| compound | space group | system | functional | remark | hole mass (harmonic mean over directions) [m_e] |
|---|---|---|---|---|---|
| grattarolaite (Fe3PO7) | R3m | -1.2% biaxial strain in the (0001) plane | PBE | not the ground state; doubtful | 2.094 |
| Cs2AgBiBr6 | Fm-3m | - | r2SCAN | - | 0.391 |